First-principles data

Within r²SCAN, a Zn atom (bonded to 4 O; 3.88 Å from the defect) at an O vacancy holding one H (charge +1; as H on metal; the missing O was bonded to 1 Ga and 3 Zn; nearest metals Ga at 1.8 Å, Zn at 1.9 Å, Zn at 2.9 Å, Zn at 3.1 Å and Ga at 3.3 Å) in amorphous InGaZnO₄ quenched at 3 K/ps (remark: not checked against measurements; a learned potential made the glass; includes a lasting rearrangement of the glass; without the cell's charged background, about 0.2 eV higher per unit of positive charge; with the core hole its sign may differ) is found to have a Zn 1s binding energy shift in the initial-state approximation, relative to the Zn mean in the pristine film of -0.12 eV and a change in the atom's initial-state Zn 1s binding energy on introducing the defect of -0.14 eV.